Computed values

[r2SCAN+rVV10] Ag(001)–Nb₂O₅(100) (B-type pentoxide type) interface: separation between the metal and substrate slabs = 2.16 Å
[r2SCAN+rVV10] Cu(001) on PtCoO2(01−12) (delafossite structure): separation between the metal and substrate slabs = 1.69 Å
[r2SCAN+rVV10] Bi(0001)–Nb₂O₅(100) (B-type pentoxide type) interface: separation between the metal and substrate slabs = 2.64 Å
[r2SCAN+rVV10] Re(0001)–Ta₂O₅(100) (B-type pentoxide type) interface: separation between the metal and substrate slabs = 1.98 Å